First-principles data

rev-vdW-DF2 predicts that TaCl4* + NH* formation from Ta(NH)Cl4* on the (10-11) plane of ε-TaN with a terminating N layer (remark: this method missed its lab check; a bond is so stretched that an adsorbate may be little more than its pieces; the saddle has no imaginary mode on a rigid slab; the barrier may be too low, as DFT didn't follow the whole path) has an activation barrier from the adsorbed reactant of 0.85 eV. DD-PBE0 on HSE06 geometries gives a Si_Hf-W_Hf pair in monoclinic hafnium dioxide (charge -2, spin 1, about C1 symmetry, nucleus: W with 6 O at 2.02 to 2.24 Å, part of the defect and with the most spin) (remark: may be spin-contaminated) a net spin on the atom (in its Voronoi cell) of 2.250 electrons. r2SCAN + Landauer transport predicts that the P-decorated Σ7(321)/[-111] STGB in fcc-Cu (Cu-site substitution, solute areal density 4.18 nm⁻²) (remark: this method missed its lab check on pure metals' clean boundaries; may not be converged) has a specific resistance added to the clean boundary's of 0.366 fΩ m², a specific resistance of 0.522 fΩ m², a mean electron reflection probability of 37.4 % and a Landauer conductance per area of 0.7156 ×10¹⁵ S/m². DD-r2SCAN predicts that a Ca_Al-N_O pair in corundum (aluminium oxide) (charge-state-specific ground-state geometry) (remark: the pair may not be bound; not checked against measurements) has a relaxation volume (charge -2, Fermi level at the valence band top) of 16.8 Å³, a relaxation volume (charge -2, Fermi level at the conduction band bottom) of 0.8 Å³, a slope of the formation energy with tensile biaxial strain in the (001) plane (charge -2, Fermi level at the valence band top) of -718 meV/%, a slope of the formation energy with tensile strain under uniaxial stress along [100] (charge -2, Fermi level at the valence band top, minimum over orientations) of -256 meV/% and a slope of the formation energy with tensile strain under uniaxial stress along [100] (charge -2, Fermi level at the valence band top, maximum over orientations) of -250 meV/%. r2SCAN+rVV10 predicts that a single Ta adatom at a close-packed step of V(110) (remark: this method missed its lab check on barriers; the adatom is metastable, as it's lower once it enters or rearranges the surface; the program warned about an electronic state) has a hopping barrier along the step's foot of 0.372 eV. r2SCAN-D4//ωB97X-D3(BJ) gives the gas-phase oxidative addition RhH(PF3)3 + SiH4 → RhH2(SiH3)(PF3)3 (remark: the same calculation in ωB97M-V missed its lab check on transition metals' reaction enthalpies) a reaction enthalpy at 298 K of -98.5 kJ/mol. PBEsol ΔSCF on r2SCAN+rVV10 geometries gives a surface Zn atom (bonded to 3 O, and to Cl of the adsorbate; 0.1 Å below the adsorbate-free surface's top heavy atom; one of 2 alike) beside intact adsorbed HfCl4 on clean wurtzite ZnO(10-10) (θ = 0.75 nm⁻²) (remark: its lab check passed, but had no case like this) a core-level Zn 2p3/2 binding-energy shift (relative to the substrate's own line) of 0.95 eV. LAK on r2SCAN geometries gives an O atom (bonded to 3 In and 1 Ga; 3.60 Å from the defect) at interstitial H (charge +1; as a hydroxyl; nearest metals Ga at 2.5 Å, In at 2.7 Å, In at 2.9 Å, Zn at 3.1 Å and Ga at 3.1 Å) in a-InGaZnO (In:Ga:Zn = 2:3:1) (remark: such values missed their lab check; a learned potential made the glass) a quadrupole coupling C_Q of ¹⁷O of -3.18 MHz.